Tb4Sb3 [I-43d], dilute Al solute | r2SCAN+rVV10 (remark: it replaces Sb; with a chemical potential of -2.51 eV for the replaced atom) | heat of solution from its element: -0.48 eV
fcc iridium [Fm-3m, #225], scandium dissolved at low concentration | DFT-r2SCAN (remark: it replaces Ir) | heat of solution from its element: -2.36 eV | heat of solution at saturation: 0.75 eV | change of volume: 2.9 Å³ per solute atom | strongest binding with a neighbouring vacancy: -0.15 eV
fluorite-type PtSn2, tellurium dissolved at low concentration | DFT-r2SCAN (remark: it replaces Sn; with a chemical potential of -0.07 eV for the replaced atom) | heat of solution from its element: 0.93 eV
C54 TiGe2 [Fddd], dilute B solute on Ge's site | DFT-r2SCAN (remark: with a chemical potential of 0.0 eV for the replaced atom) | heat of solution from its element: 1.75 eV
hafnium dodecaboride (HfB12) [Fm-3m, #225], copper dissolved at low concentration | DFT-r2SCAN (remark: it replaces Hf; with a chemical potential of -3.21 eV for the replaced atom) | heat of solution from its element: 1.54 eV
black P [Cmce], dilute Mn solute | r2SCAN+rVV10 (remark: it replaces P) | heat of solution from its element: 0.68 eV | heat of solution at saturation: 2.55 eV | change of volume: -1.3 Å³ per solute atom | solute moment: 3.9 μB
magnesium nickel boride (MgNi3B2) [P6422, #181], bismuth dissolved at low concentration | DFT-r2SCAN (remark: it replaces Mg; with a chemical potential of -0.94 eV for the replaced atom) | heat of solution from its element: 2.01 eV
WCo3 [P-6m2], dilute In solute | DFT-r2SCAN (remark: it replaces Co; Another defect let the crystal relax to a form that is 4 meV per atom lower, so the crystal may be unstable, though in a metal so small a gain may come from the sampling of k-points; with a chemical potential of 0.0 eV for the replaced atom) | heat of solution from its element: 0.01 eV